Computed values

When a Mo atom occupying a Ti lattice site in AlB2-type titanium diboride [P6/mmm, no. 191] (site fraction 1/8) is calculated with PBE (remark: doubtful: it includes the strain energy of another functional's geometry), the substitution energy is 1.88 eV. We ran r2SCAN+D3(BJ)-ATM on Sc3Y2N5 [I4/mmm] (remark: doubtful: it includes the strain energy of another functional's geometry) and found that its formation enthalpy is -2.10 eV atom⁻¹.